DFT results

According to HSE06, CaIr2P2 (10-10) [P3221, No. 154] (P termination above Ir, from the bulk band edges) has an ionization potential (IP) of 4.98 eV.